Calculated properties

formula; space group; case; theory; average distance between the defect B and its 3 neighbouring As atoms in a supercell of 64 lattice sites sampled at a single k-point [Å]
zinc-blende gallium arsenide; F-43m, #216; V_As–B_Ga center, defect charge +1, Cs point symmetry; HSE06 at r²SCAN's lattice; 2.055